{"formula": "amorphous InGaZnO4 (cooled at 3 K/ps)", "case": "In atom (bonded to 5 O and 1 H; to 6 O without the defect; 1.87 Å from the defect) at an O vacancy holding one H (charge -1; as H on metal; the missing O was bonded to 1 In, 1 Ga and 2 Zn; nearest metals Zn at 1.6 Å, Zn at 1.9 Å, Ga at 2.2 Å, In at 2.6 Å and Ga at 3.0 Å)", "xc": "HSE06 on r2SCAN geometries", "remark": "such values missed their lab check, which had only other elements; a learned potential made the glass; metals trap two of the electrons, and in HSE06 such forms are almost never as stable as charge +1", "C_Q(¹¹⁵In) [MHz]": -366}